First-principles data

Formula	Symmetry	Case	Theory	Remark	Result
Ni(CO)* dissociation to Ni* + CO* over Al-terminated NiAl(100)	-	-	rev-vdW-DF2	the barrier may be too low, as DFT didn't follow the whole path	stretched Ni-C bond length in the TS geometry (bond breaking) 2.65 angstrom; magnitude of the TS imaginary frequency with the slab atoms held fixed 123 1/cm; net atomic Bader charges summed over the adsorbate in the transition state -2.34 e; ΔZPE‡ (forward) -0.05 eV
a-InZnO (In:Zn = 1:2)	-	O atom (bonded to 1 In and 3 Zn at 1.98 to 2.08 Å), defect-free, quenched sample 4	HSE06 on r²SCAN geometries	such values missed their lab check; a learned potential made the glass	¹⁷O quadrupolar coupling constant C_Q 3.68 MHz
AlN(10-10), with one OH on each top Al and one H on each top N	-	band of the N-H stretch of weakly hydrogen-bonded NH bonded to three Al (2 modes per cell) at the reacting site before the step O-H* + MoO2Cl2 → O-MoO2Cl* + HCl, 0.9 nm² cell	rev-vdW-DF2	-	intensity-weighted mean harmonic frequency 3220 1/cm
unmodified RuAl (110) surface	-	ordered monolayer of the amine C6H7N (R-NH2 → RNH2*, R = phenyl)	r²SCAN+rVV10 on rev-vdW-DF2 geometries	this kind of calculation missed its lab check; r2SCAN+rVV10's magnetism here may be an artefact; at one density or more, a ring has leant over, and binds through its carbons	optimal packing density in terms of energy per molecule, comparing 3.19 and 3.99 3.19 molecules/nm²
amorphous In-Ga-Zn oxide (In:Ga:Zn = 1:3:6)	-	Ga atom (bonded to 4 O; 3.09 Å from the defect) at interstitial H (charge +1; as a hydroxyl; nearest metals Zn at 2.3 Å, Ga at 2.5 Å, Ga at 2.6 Å, Zn at 2.7 Å and Ga at 3.1 Å)	r2SCAN	not checked against measurements; a learned potential made the glass; without the cell's charged background, about 0.2 eV higher per unit of positive charge; with the core hole its sign may differ	initial-state Ga 1s core-level binding energy shift relative to the Ga average in the defect-free film 0.34 eV; initial-state Ga 1s core-level shift (CLS) from the same atom's binding energy in the pristine structure 0.19 eV
beta-Ga2O3	C2/m	Al–Mg defect pair (Al_Ga–Mg_Ga), charge 0, spin 1/2, on the Ga site with 6 O at a mean 2.00 Å and the Ga site with 6 O at a mean 2.00 Å, about C1 symmetry, nucleus: Mg with 6 O at 1.97 to 2.17 Å, part of the defect, 2.17 Å from the atom with the most spin	DD-PBE0 on HSE06 geometries	-	²⁵Mg nuclear quadrupole coupling constant 8.12 MHz; Voronoi spin population of the atom -0.004 electrons
monoclinic HfO2	P2_1/c	In–Cu defect pair (In_Hf–Cu_i), charge -1, spin 1/2, about C1 symmetry, nucleus: O with 1 Cu at 1.97 Å, 2 Hf at 2.07 to 2.12 Å and 1 In at 2.20 Å, 1.97 Å from the atom with the most spin	r²SCAN on HSE06 geometries	this charge is never the stable one; in a test radical the isotropic part was over 25% off the all-electron value	¹⁷O isotropic hyperfine coupling constant -37.3 MHz; anisotropic part b of the ¹⁷O hyperfine interaction (A∥ = a_iso + 2b) -13.4 MHz
gas-phase conversion of W(NH2)Br4 to W(NH2)2Br3 via protonolysis by NH3 with release of HBr	-	-	ωB97X-D3(BJ)	-	W-N distance (new bond, first product) 1.93 angstrom; Mayer bond order (MBO) of the newly formed W–N bond in the first product 1.29; partial atomic charge (Hirshfeld) on W in product 1 0.51 e; distance between the newly bonded H and Br atoms in the second product 1.42 angstrom; Mayer bond order (MBO) of the newly formed H–Br bond in the second product 0.99
amorphous indium gallium zinc oxide with an atomic ratio of In:Ga:Zn = 2:3:1	-	O atom (bonded to 2 Ga and 1 Zn; 3.48 Å from the defect) at interstitial H (charge +1; as a hydroxyl; nearest metals Ga at 2.5 Å, In at 2.6 Å, Zn at 2.7 Å, In at 2.8 Å and Ga at 2.8 Å)	HSE06 on r²SCAN geometries	such values missed their lab check; a learned potential made the glass	¹⁷O quadrupolar coupling constant C_Q 5.79 MHz
B diffusion along the coincidence interface of Cu(111) with bcc Ta(110)	-	matched at 14:10 surface cells, rotated by 10.2°, Ta strained by 3.1% and -2.7%	PBEsol	the same calculation in r2SCAN missed its lab check; an idealized interface	E_m(B_i) along [-101] 1.39 eV; E_m(B_i) along [1-21] 1.39 eV
the reaction Ir(cod)(Cp)* → Ir(Cp)* + cod* on Ir(211)	-	cod: 1,5-cyclooctadiene	rev-vdW-DF2	this method missed its lab check; the barrier may be far too high, as the path may not begin at the reactant's lowest pose; only an estimate, as no saddle converged	energy of the activated complex relative to the reactant in the gas phase 0.83 eV
the aqueous cleavage of the Ta-O bond of TaO(OH)2-OTaO(OH)2 (a cluster model of Ta2O5) by HF2⁻ with NH4⁺	-	3 further explicit waters, etchant at 1 mol/L, its parts already together, a path on which the metal first binds the new group	r²SCAN-D4/SMD//B3LYP-D4	this method missed its lab check; the change with temperature is unreliable; rough, as its top isn't a saddle; the metal has fewer neighbors than in many solids, so may react far more easily than its film; the metal may hold too few waters; ωB97M-V's barriers on metals are below measured ones; forms with a further bridge, which can be much lower, were left out	log10 of the pseudo-first-order Eyring rate constant per bond in s⁻¹ at 80 °C and 1 mol/L preassociated etchant 3.3
Mn substituting for Si at the (131) twin boundary in C54 TiSi2	-	2.74 solute atoms per nm², with a the shortest axis and c the longest	LDA + Landauer transport	the same calculation in r2SCAN missed its lab check on pure metals' clean boundaries; what a magnetic solute adds depends strongly on the functional; may not be converged	spin-up specific resistance 4.35 fΩ m²; RA of the spin-down channel alone 3.95 fΩ m²
reaction SiH(SiH3)2-SiH3 + OH⁻ (Si-Si cleavage, aqueous, Si cluster model)	-	1 further explicit water, etchant at 1 mol/L, associative path	r²SCAN-D4/SMD//B3LYP-D4	this method missed its lab check; with so few waters the barrier may be far off	ΔG‡(25 °C, largest rise from reactants or any earlier minimum) 33.8 kJ/mol; log10(k_Eyring/s⁻¹) per bond at 25 °C with 1 mol/L etchant 6.9
amorphous In-Ga-Zn oxide (In:Ga:Zn = 2:1:3)	-	90 O atoms, defect-free, quenched sample 4	r2SCAN	not checked against measurements; a learned potential made the glass	mean initial-state ΔE_B(O 1s) of the 7 atoms bonded to 1 In, 1 Ga and 1 Zn (vs. mean of all O) -0.01 eV; mean initial-state ΔE_B(O 1s) of the 9 atoms bonded to 1 In, 1 Ga and 2 Zn (vs. mean of all O) 0.27 eV; average initial-state O 1s binding energy shift of the 5 atoms bonded to 1 In and 2 Zn, relative to the average over all O atoms -0.54 eV; average initial-state O 1s binding energy shift of the 6 atoms bonded to 1 In and 3 Zn, relative to the average over all O atoms -0.21 eV; initial-state ΔBE(O 1s), avg. of the 6 atoms bonded to 4 Zn vs. avg. of all O -0.12 eV
interstitial O near the interface of amorphous HfO2 on amorphous InGaZn4O7	-	0.5 Å into the amorphous InGaZn4O7 from interface 1, bonded to 1 Ga + 1 In + 2 Zn at charge 0, bonded to 1 Ga + 1 In + 2 Zn at charge -2	HSE06	one site in one model; the glass itself may hold the carrier; includes a wider rearrangement of the stack; the defect moves or rebonds away from this site; this method missed its lab check	ε(0/-2) − E_VBM, a-InGaZn4O7 1.92 eV; trap level (0/-2) below E_C of a-InGaZn4O7 0.55 eV; ε(0/-2) − E_VBM, a-HfO2 1.62 eV; trap level (0/-2) below E_C of a-HfO2 3.93 eV
Al(C2H5)3 adsorbed on Al-terminated Al3Ti(110) precovered with 10.0 Cl per nm²	-	1.4 nm² cell	rev-vdW-DF2	the surface itself rearranges; the layer has a lower arrangement that the search missed; may include a further rebuilding of the surface	longest aluminum-carbon bond length in the adsorbate 1.99 angstrom; d_max(C-C) within the adsorbate 1.54 angstrom
zircon-type ZrSiO4	-	missing O atom (v_O), net spin 0 μB at charge 0 and 1 μB at charge -1	HISS	such barriers missed their lab check, and real ones can be far lower	classical activation energy for electron capture at charge 0, from the CC diagram 0.00 eV; Marcus barrier for electron capture in charge state 0 0.00 eV
monoclinic ZrO2	-	La–N defect pair (La_Zr–N_O), charge -1, spin 1/2, on the O site with 4 Zr at a mean 2.21 Å, about C1 symmetry, nucleus: O with 2 Zr at 1.98 to 2.07 Å and 1 La at 2.24 Å, 4.49 Å from the atom with the most spin	HSE06	this charge is never the stable one	principal component of A(¹⁷O) with the smallest absolute value -5.37 MHz; principal component of A(¹⁷O) with the second-largest magnitude -5.48 MHz; ¹⁷O HFC principal value A_ii (greatest in magnitude) -13.8 MHz; core-polarisation term of the isotropic ¹⁷O HFCC 2.21 MHz
the aqueous oxidation of the Al-N bond of Al(OH)2(H2O)-NH2 (a cluster model of AlN) by Br2	-	3 further explicit waters, etchant at 1 mol/L, multistep oxidation	LC-ωPBE-D3(BJ)/SMD//B3LYP-D4	this method missed its lab check; no saddle was found, so a constrained structure stands in for it; includes the metal's uptake of water; the metal may hold too few waters	ΔG(TS2, Br–Br cleavage) vs. separated reactants at 25 °C 36.7 kJ/mol
Hf on Cu's site in amorphous Cu50Ta50	-	mean over sites	RPBE on r²SCAN geometries	not checked against measurements; a learned potential made the glass; only 1 site gave a value; sites were chosen for an easy hop of the host's atom	impurity–vacancy binding energy with a neighboring V_Cu (positive values mean attraction) 0.10 eV; energy barrier for hopping into an adjacent Cu vacancy 0.48 eV
RuSi	Pm-3m	Ir on Si's site	optB86b-vdW on r²SCAN geometries	not checked against measurements	Ir impurity formation energy, referenced to bulk Ir and bulk Si 2.84 eV
Al2SbAs	P-4m2	Cd on Al's site, an ordered alloy	DD-RSH-CAM	-	nearest-neighbour Cd–As distance, charge state 0 2.61 angstrom; displacement of Cd from the lattice site in charge state 0 0.13 angstrom; nearest-neighbour Cd–As distance, charge state -1 2.64 angstrom; displacement of Cd from the lattice site in charge state -1 0.05 angstrom
amorphous form of ZrF4	-	reaction Zr(CO)* + CO(g) → Zr(CO)2* at a top Zr atom (originally bonded to 6 F), 1.39 nm² cell	ωB97M-V//r²SCAN+rVV10	not checked against measurements; one site of one small amorphous model	reaction energy of the ligand's uptake -0.36 eV
N in place of O with additional F near the interface of amorphous SiO2 atop amorphous InGaZnO4 in model 2	-	1.5 Å into the amorphous InGaZnO4 from interface 1	TASK	one site in one model; the glass itself may hold the carrier; the defect moves or rebonds away from this site; includes a wider rearrangement of the stack; an unsure charge correction; its depth differs with its charge; the same calculation in HSE06 missed its lab check	ε(+4/+3) − E_VBM, a-InGaZnO4 0.92 eV; ε(+3/0) − E_VBM, a-InGaZnO4 0.97 eV
gaseous ZnEt(tBu)	-	name: (tert-butyl)(ethyl)zinc	binary-encounter-Bethe (BEB) theory on G0W0 levels//ωB97X-D3(BJ)	not checked against measurements	electron-impact ionisation rate coefficient for Maxwellian electrons at kT = 2 eV 6.2e-16 m³/s; electron-impact ionisation rate coefficient for Maxwellian electrons at kT = 3 eV 4.6e-15 m³/s; electron-impact ionisation rate coefficient for Maxwellian electrons at kT = 5 eV 2.9e-14 m³/s; electron-impact ionisation rate coefficient for Maxwellian electrons at kT = 10 eV 1.5e-13 m³/s
gaseous GaMe2(vinyl)	-	name: dimethyl(vinyl)gallium	binary-encounter-Bethe (BEB) theory on G0W0 levels//ωB97X-D3(BJ)	not checked against measurements	electron kinetic energy at the ionisation cross-section peak (E_peak) 72 eV
I/Nb(110) with 9.8 I atoms nm⁻² adsorbed on the originally clean surface	-	reaction HI(g) → I(surface) + 1/2 H2(g), 0.92 nm² cell	RPBE//r²SCAN+rVV10	r2SCAN+rVV10 missed its lab check; a rebuilt layer, which a real surface needn't reach	mean ΔE_rxn from zero up to this coverage -1.33 eV
a-SiO2, 1.4 free OH per square nanometre	-	ligand transfer O* + BBr3 → O-BBr2* + Br*, which hands Br to a top Si atom (originally bonded to 4 O), 1.45 nm² cell	RPBE//r²SCAN+rVV10	not checked against measurements; one patch of a glass that a learned potential made; the site is in a strained three-membered ring; the surface is metastable, as it has a lower form	adsorption energy of the reactant in the initial state, negative when bound 0.43 eV; reaction energy referenced to the separated reactants -0.61 eV
gaseous La(NH2)(NMe2)2	-	name: amidobis(dimethylamido)lanthanum	CCSD(T)//ωB97X-D3(BJ)	not checked against measurements	vertical ionization energy 7.30 eV; adiabatic ionization energy 6.72 eV; EA (vertical) 0.21 eV; EA (adiabatic) 0.36 eV; VDE of the anion 0.50 eV
CdTe	-	Cr dopant on a Cd site (Cr_Cd), net spin 3 μB at charge +1 and 4 μB at charge 0	HSE06	such values missed their lab check	effective vibrational energy ħΩ of the charge +1 state along the +1/0 configuration coordinate 8 meV; reorganization energy in charge state 0, from the optimized geometry of charge state +1 0.22 eV; electron–phonon coupling strength (Huang–Rhys factor) in charge state 0, from the geometry of charge state +1 23; effective vibrational energy ħΩ of the charge 0 state along the +1/0 configuration coordinate 9 meV; FWHM at 0 K of the luminescence from electron capture by a centre of charge +1 0.12 eV
vanadium adatom on palladium (111)	-	-	transition-state theory on RPBE with PBEsol's prefactor	the same calculation in r2SCAN+rVV10 missed its lab check on barriers; functionals disagree on its spin; the slab's magnetism may be an artefact	per-path rate constant for hopping in the lowest-barrier direction at 25 °C 1.8e+10 s⁻¹; per-path rate constant for hopping in the lowest-barrier direction at 100 °C 5.5e+10 s⁻¹; per-path rate constant for hopping in the lowest-barrier direction at 250 °C 2e+11 s⁻¹